| formula | functional | binding energy E_b of the lowest-energy direct exciton [eV] | E_X (lowest bright state) [eV] | refractive index at 589 nm including excitonic effects | lab value |
|---|---|---|---|---|---|
| h-BN | G0W0+BSE | 0.806 | 6.119 | 2.069 | exciton binding energy 130 meV (hexagonal), refractive index 1.8 (hexagonal (graphite-like), 300 K, infrared) |